When ZrCo6Ge3Si3 (space group P-6m2) is calculated with SevenNet-l3i5 (machine-learned potential), the frequency of the lowest Γ-point optical mode (negative values denote imaginary frequencies) is -37.08 cm⁻¹.

When CuAu-I AlGaAs$_{2}$ is calculated with HSEsol, the calculated E$_{g}$^dir is 1.616 eV.

We ran r²SCAN on MnPdPt$_{2}$ (space group P4mm, #99) (fixed MnPdCo$_{2}$ cell) and found that its calculated E$_{gap}$ is 0.00 eV.

We ran r²SCAN on VN (space group P6$_{3}$/mmc, #194) and found that its mean density of states in a window of roughly ±0.2 eV centred on E$_{F}$ is 0.506 states/eV per atom and its mean carrier speed at the Fermi energy is 2.626 10⁵ m/s.